crystal; symmetry; theory; remark; result
Ge2Sn3S4Se6; P3m1; rVV10; -; "single-crystal elastic constant C44 7.16 GPa; ν_H 0.319"
rhombohedral Hg2Cd3S4Se; R3m; MACE-MPA-0 (machine-learned potential); -; "single-crystal elastic constant C44 12.08 GPa; ν_H 0.362; speed of sound (longitudinal, polycrystalline) 3.392 km s⁻¹; transverse sound velocity v_t of the polycrystalline aggregate 1.577 km s⁻¹; θ_D^el 175.3 K"
rhombohedral CuAuF6; R-3; GGA-PBEsol; -; "single-crystal elastic constant C44 24.67 GPa; ν_H 0.203; speed of sound (longitudinal, polycrystalline) 3.045 km s⁻¹; transverse sound velocity v_t of the polycrystalline aggregate 1.858 km s⁻¹; θ_D^el 252.7 K"
tetragonal CuTi4Sc; P4/mmm; PET-MAD-S 1.6 (machine-learned potential); doubtful: it relaxed to a cell whose proportions differ from the given one's by over 8%; "single-crystal elastic constant C44 61.76 GPa; ν_H 0.325; speed of sound (longitudinal, polycrystalline) 5.359 km s⁻¹; transverse sound velocity v_t of the polycrystalline aggregate 2.728 km s⁻¹; θ_D^el 350.9 K"
trigonal PbMg2S3; P-3m1; PET-MAD-S 1.6 (machine-learned potential); -; "single-crystal elastic constant C44 47.76 GPa; ν_H 0.243; speed of sound (longitudinal, polycrystalline) 5.173 km s⁻¹; transverse sound velocity v_t of the polycrystalline aggregate 3.013 km s⁻¹; θ_D^el 363.4 K"
rhombohedral AuBa2O2Br; R-3m; PET-OMAD-S (machine-learned potential); -; "single-crystal elastic constant C44 9.70 GPa; ν_H 0.366; speed of sound (longitudinal, polycrystalline) 3.157 km s⁻¹; transverse sound velocity v_t of the polycrystalline aggregate 1.452 km s⁻¹; θ_D^el 163.4 K"
tetragonal PbScMg2; P4/mmm; PET-OMAD-S (machine-learned potential); -; "single-crystal elastic constant C44 38.38 GPa; ν_H 0.213; speed of sound (longitudinal, polycrystalline) 3.926 km s⁻¹; transverse sound velocity v_t of the polycrystalline aggregate 2.370 km s⁻¹; θ_D^el 277.9 K"
tetragonal PdRu2W; P4/mmm; SevenNet-0 (machine-learned potential); -; "single-crystal elastic constant C44 110.5 GPa; ν_H 0.392; speed of sound (longitudinal, polycrystalline) 5.333 km s⁻¹; transverse sound velocity v_t of the polycrystalline aggregate 2.251 km s⁻¹; θ_D^el 309.2 K"
Cd4SSeTe2; I-42m; Stillinger-Weber (force field); -; "single-crystal elastic constant C44 30.55 GPa; ν_H 0.276; speed of sound (longitudinal, polycrystalline) 3.812 km s⁻¹; transverse sound velocity v_t of the polycrystalline aggregate 2.121 km s⁻¹; θ_D^el 226.5 K"
trigonal Pb2SrSe3; P-3m1; PET-MAD-S 1.6 (machine-learned potential); -; "single-crystal elastic constant C44 38.68 GPa; ν_H 0.266; speed of sound (longitudinal, polycrystalline) 3.487 km s⁻¹; transverse sound velocity v_t of the polycrystalline aggregate 1.970 km s⁻¹; θ_D^el 209.9 K"
HfTiMo2; P4/mmm; PET-OMAD-S (machine-learned potential); -; "single-crystal elastic constant C44 19.37 GPa; ν_H 0.421; speed of sound (longitudinal, polycrystalline) 4.229 km s⁻¹; transverse sound velocity v_t of the polycrystalline aggregate 1.560 km s⁻¹; θ_D^el 207.1 K"
Be2CuInS4; I-42m; PET-MAD-S 1.6 (machine-learned potential); -; "single-crystal elastic constant C44 54.47 GPa; ν_H 0.292; speed of sound (longitudinal, polycrystalline) 5.979 km s⁻¹; transverse sound velocity v_t of the polycrystalline aggregate 3.241 km s⁻¹; θ_D^el 414.4 K"
tetragonal Pb2Tl2KCs; P4mm; SevenNet-0 (machine-learned potential); -; "single-crystal elastic constant C44 3.35 GPa; ν_H 0.330; speed of sound (longitudinal, polycrystalline) 1.259 km s⁻¹; transverse sound velocity v_t of the polycrystalline aggregate 0.634 km s⁻¹; θ_D^el 60.24 K"
cubic InCuZnZr; F-43m; GGA-PBEsol; -; "single-crystal elastic constant C44 52.02 GPa; direction-averaged Drude plasma frequency 3.938 eV; direction-averaged resistivity scaling figure of merit (ρ_0λ) 18.10 10⁻¹⁶ Ω m²; ν_H 0.349; speed of sound (longitudinal, polycrystalline) 4.498 km s⁻¹; transverse sound velocity v_t of the polycrystalline aggregate 2.167 km s⁻¹"
rhombohedral PbCaSe2; R-3m; PET-OMat-S (machine-learned potential); -; "single-crystal elastic constant C44 38.80 GPa; ν_H 0.251; speed of sound (longitudinal, polycrystalline) 3.818 km s⁻¹; transverse sound velocity v_t of the polycrystalline aggregate 2.203 km s⁻¹; θ_D^el 238.4 K"
tetragonal Al3Ru4W; I4/mmm; MACE-MPA-0 (machine-learned potential); -; "single-crystal elastic constant C44 125.9 GPa; ν_H 0.282; speed of sound (longitudinal, polycrystalline) 6.713 km s⁻¹; transverse sound velocity v_t of the polycrystalline aggregate 3.700 km s⁻¹; θ_D^el 509.4 K"